DFT results

EuPd2(SO4)4 in C2/m / r²SCAN / average Bader volume per Eu atom: 15.8 Å³ / average Bader volume per Pd atom: 17.9 Å³ / average Bader volume per S atom: 3.5 Å³ / average Bader volume per O atom: 14.8 Å³
Y-Ru-Ag compound Y2RuAg2 in I4/mmm / r²SCAN / d_NN(Ag–Ag): 2.85 Å / first-neighbor distance r(Y–Ru): 2.97 Å